Computed values

| formula | symmetry | system | method | surface energy [J/m2] |
|---|---|---|---|---|
| AlSiO3(OH) | P21/c | (10-2) surface, ending in O over O and SiH | r2SCAN | 1.22 |
| Al8Ge | I4/mmm | (110) surface, ending in half a plane of Al2Ge over 3 Al | r2SCAN | 0.94 |